Calculated properties

AlSb (space group F-43m), Nb on Al's site | HSE06 | E_ZPL (hole capture, initial charge -1): 1.41 eV | reorganization energy for hole capture by the q = -1 defect: 0.80 eV | emission peak energy for radiative hole capture in charge state -1: 0.61 eV | FWHM at 300 K of the luminescence from hole capture by a centre of charge -1: 0.48 eV